Compound; System; Theory; Remark; Reaction energy per added molecule (from 0 to 0.7 per nm²) [eV]; Reaction energy per added molecule (from 0.7 to 1.3 per nm²) [eV]; Reaction energy per added molecule (from 1.3 to 2 per nm²) [eV]; Reaction energy per added molecule (from 2 to 2.7 per nm²) [eV]; Reaction energy per added molecule (from 2.7 to 3.4 per nm²) [eV]
pristine Cu(111); inhibitor layer of 3-hexyne (bound by hexyne → C6H9* + ½ H2), in-plane cell area 1.48 nm²; RPBE//r²SCAN+rVV10; r2SCAN+rVV10 missed its lab check on layers' densities and losses; 0.91; 1.15; 1.15; 1.93; 2.33